{"compound": "ZrV₃N₄", "space_group": "Cmmm", "method": "MACE-MPA-0 (machine-learned potential)", "bulk modulus [GPa]": 241}
{"compound": "Zr2Ti4FeAs2", "space_group": "Amm2", "method": "HSE06", "remark": "doubtful: it includes the strain energy of another functional's geometry", "energy of formation [eV/atom]": -0.48}
{"compound": "ScCu₂Al₃", "space_group": "P6/mmm", "method": "rMS-RPBEl", "remark": "doubtful: it includes the strain energy of another functional's geometry", "energy of formation [eV/atom]": -0.35}
{"compound": "C₄H₅F₂NO₂", "space_group": "P2₁/c", "system": "under an applied pressure of 4.5 GPa", "method": "r²SCAN+D3(BJ)", "mean electron mass [m_e]": 2.75}
{"compound": "SeO₂", "space_group": "Pmc2₁", "system": "biaxial ε_∥ = -1.5%, (100) plane", "method": "HSE06+D3", "onset of strong absorption (10 per μm) [eV]": 5.680, "reflectance at 589 nm [%]": 10.15, "refractive index at 589 nm": 1.935, "extinction coefficient at 589 nm": 0.000, "refractive index at 193 nm": 2.460, "extinction coefficient at 193 nm": 0.907, "expt.": "unstrained SeO2 (P42/mbc): refractive index = 1.76 (at 589 nm)"}
{"compound": "ZrS₃", "space_group": "P2₁/m", "method": "DD-RSH-CAM", "computed smallest direct gap [eV]": 2.222, "expt.": "smallest direct gap = 2.57 eV (ZrSe3 type, single crystal, E perpendicular to b, optical absorption)"}
{"compound": "ordered Zn₀.₂₅Cd₀.₇₅Te", "space_group": "Pm3̄m", "method": "r2SCAN", "density [g/cm³]": 6.985, "mean distance to the nearest neighbour [Å]": 3.005, "lattice constant a [Å]": 6.010, "mean distance from the Zn site to its 6 nearest neighbours [Å]": 3.005}
{"compound": "CsMnI₃", "space_group": "Pm3̄m", "method": "HSE06", "remark": "doubtful", "hole mass (harmonic mean over directions) [m_e]": 0.782}
{"compound": "YRh₂GaGe", "space_group": "P4/nmm", "method": "HSE06", "remark": "doubtful: it includes the strain energy of another functional's geometry", "energy of formation [eV/atom]": -1.06}
{"compound": "Al₂Si₂O₇", "space_group": "Fd3̄m", "method": "PBEsol", "remark": "doubtful: two programs disagree under PBEsol", "computed band gap [eV]": 3.58}
{"compound": "chalcopyrite CuBSe₂", "system": "biaxial ε_∥ = -3%, (001) plane", "method": "PBEsol", "volume [Å³/atom]": 16.2}
{"compound": "FeCo₂Ni₂", "space_group": "R3m", "system": "+1.5% biaxial (0001) strain at constant perpendicular cell length", "method": "HSEsol", "remark": "doubtful: the cells may be in different spin or electronic states, so their differences needn't come from the stated change", "density of states within about 0.2 eV of the Fermi level [states/eV per atom]": 0.320, "spin polarisation near the Fermi level [%]": -34.69, "largest spin moment on one atom [μB]": 3.126}
{"compound": "RhPt₈", "space_group": "I4/mmm", "system": "uniaxial [001] strain of +1.5%, laterally clamped", "method": "PBEsol", "density of states within about 0.2 eV of the Fermi level [states/eV per atom]": 1.883, "energy relative to the unstrained cell [meV/atom]": 3.945, "uniaxial stress, positive in tension [GPa]": 5.324}
{"compound": "Al₂GaSe₃", "space_group": "C2/m", "method": "PET-OMAD-S+D3(BJ) (machine-learned potential)", "energy of formation [eV/atom]": -0.57}
{"compound": "TlSiTe₃", "space_group": "C2/m", "method": "r²SCAN+D3(BJ)", "volume [Å³/atom]": 32.3}
{"compound": "Fe₂Ir₃", "space_group": "C2/m", "system": "120° spiral magnetic order", "method": "WC", "density of states within about 0.4 eV of the Fermi level [states/eV per atom]": 1.106, "largest spin moment on one atom [μB]": 2.263, "energy relative to the parallel start [meV per Fe atom]": -19.40}